Simulation summary

N4Nb3Zr (space group I4/mmm, no. 139) by DFT (r2SCAN) -> ΔHf -1.31 eV/atom
GeIn2K2O12Si3 (space group P1, no. 1) by DFT (PBEsol) -> volume 12.6 Å³/atom